polar orthorhombic Hf₀.₅Zr₀.₅O₂(001) thin film (space group Pca2_1) with silicon-terminated CoSi₂(001) top and bottom electrodes shorted together, 8 cation planes thick, ordered alloy, fluorite-type CoSi2 strained to fit the film, abrupt single-domain model, polarization counted from cubic fluorite, with 1 O removed for each outermost cation at its top interface, polarized away from the top interface, at the interface that the polarization points toward
functional: r2SCAN+rVV10
remark: not checked against measurements; the electrode is strained by up to 5.1%
interfacial O–Si contact density (O in the film, Si in the electrode): 7.6 per nm²
shortest contact distance between film O and electrode Si atoms: 1.73 Å
average O–Si contact length (O in the film, Si in the electrode): 1.73 Å
interfacial Hf–Si contact density (Hf in the film, Si in the electrode): 15.1 per nm²
shortest contact distance between film Hf and electrode Si atoms: 2.82 Å
average Hf–Si contact length (Hf in the film, Si in the electrode): 2.96 Å

short-circuited capacitor of tetragonal P42/nmc HfO₂(100) with Si-terminated CoSi₂(001) electrodes, 8 cation planes thick, clamped to the polar phase's lattice, pseudocubic indices, fourfold axis in the plane along the polar phase's long axis, fluorite-type CoSi2 strained to fit the film, abrupt single-domain model, at the wider of its two interfaces
functional: r2SCAN+rVV10
remark: not checked against measurements; the electrode is strained by up to 5.6%; the film's middle turned polar; the film reconstructed here
interfacial O–Si contact density (O in the film, Si in the electrode): 7.6 per nm²
shortest contact distance between film O and electrode Si atoms: 1.69 Å
average O–Si contact length (O in the film, Si in the electrode): 1.69 Å
interfacial Hf–Si contact density (Hf in the film, Si in the electrode): 30.6 per nm²
shortest contact distance between film Hf and electrode Si atoms: 2.93 Å
average Hf–Si contact length (Hf in the film, Si in the electrode): 3.06 Å